Q: What does rVV10 give for the tantalum manganese sulfide TaMnS4 (P2/m) (remark: doubtful: the cell and its end members may not have kept one structure)?
A: The excess enthalpy over a mechanical mixture of R-3m MnS2 and R-3m TaS2 is 6.690 meV atom⁻¹.